Calculated properties

crystal & case & functional & nearest-neighbour C–Mo spacing (minimum) [angstrom] & net Bader charge of the C solute atom [e] & V$_{Voronoi}$(C solute) [Å³] \\
\hline
interstitial C at the asymmetric 40.5° grain boundary (5 -14 3)/(-5 -13 6) (Σ23) in bcc Mo & site ranked 25 of 82 from the most stable by a learned potential, 0.66 solute atoms per nm² & r2SCAN & 2.00 & -1.55 & 9.9 \\